Simulation summary

HSE06 predicts that SiGeO4 in #20 (remark: doubtful: it includes the strain energy of another functional's geometry) has an energy of mixing from SiO2 and GeO2 in the P41212 structure of 10.52 meV/atom.